DFT results

MoWS4, sheet
functional: GFN1-xTB (tight binding)
effective mass of electrons: 0.49 m_e

rhombohedral GeBiSbTe4 (No. 166), [1-100] axis strained uniaxially by +2%
functional: rVV10
effective mass of electrons: 0.12 m_e

beta-zinc pyrovanadate, [100] axis strained uniaxially by -1.2%
functional: DFT (LDA)
effective mass of electrons: 1.30 m_e

monoclinic scandium orthoaluminate (No. 15)
functional: TPSS
effective mass of electrons: 2.20 m_e

tetragonal CaAl2HfO6 (No. 121)
functional: DFT-PBEsol
effective mass of electrons: 1.04 m_e

KLiS2 (P3m1)
functional: DFT-PBE
effective mass of electrons: 0.63 m_e

trigonal YGaO3 (No. 156)
functional: RPBE
remark: doubtful: it relaxed to a cell whose proportions differ from the given one's by over 8%
effective mass of electrons: 0.30 m_e

antifluorite dipotassium telluride
functional: AM05
effective mass of electrons: 0.31 m_e

tetragonal Li6CdO4 (No. 137)
functional: PBEsol+U
effective mass of electrons: 0.51 m_e

SrCa2F6 (I4/mmm), +2% biaxial strain in the (001) plane
functional: DFT-PBE
effective mass of electrons: 0.55 m_e

HfSi2O6 (C2), -0.8% biaxial strain in the (001) plane
functional: DFT-PBE
effective mass of electrons: 0.55 m_e

FeAsS (P21/c), -2% biaxial strain in the (100) plane
functional: DFT-PBE
effective mass of electrons: 2.39 m_e

orthorhombic ScYAlN3 (No. 44)
functional: DFT-PBEsol
remark: doubtful
effective mass of electrons: 0.28 m_e

orthorhombic Pb2ZrSnO6 (No. 25)
functional: DFT (r2SCAN)
effective mass of electrons: 0.35 m_e

monoclinic InGaAsP (No. 8), -3% (010) biaxial strain, out-of-plane dimension fixed
functional: WC
effective mass of electrons: 0.06 m_e

YScInN3 (I4mm), -2% biaxial strain in the (100) plane
functional: WC
remark: doubtful
effective mass of electrons: 0.27 m_e